At the harmonic transition-state theory on optB88-vdW//rev-vdW-DF2 level, *CH₃CH₂I → *CH₂CH₂I + *H on CH₂CHCH₂*-precovered Rh(111), 3.0 CH₂CHCH₂* nm⁻² (1.01 nm² of surface per periodic cell) (remark: the same calculation in rev-vdW-DF2 missed its lab check on clean surfaces' barriers) shows a log10 of the rate constant of the forward reaction in s⁻¹ at 200 °C of 0.7, a log10 of the rate constant of the forward reaction in s⁻¹ at 300 °C of 2.6 and a log10 of the rate constant of the forward reaction in s⁻¹ at 400 °C of 4.0.